At the GGA-PBEsol level, hexagonal NiAl (P$\bar{6}$m2) shows a near-Fermi-level density of states (DOS, window half-width ≈ 0.2 eV) of 0.376 states/eV per atom and an average v$_{F}$ of 6.291 10⁵ m/s.
According to GGA-PBE, monoclinic BaCaSb$_{4}$ (Pm) ((001)-plane biaxial strain: +1.6%) (remark: doubtful) has a near-Fermi-level density of states (DOS, window half-width ≈ 0.2 eV) of 0.230 states/eV per atom.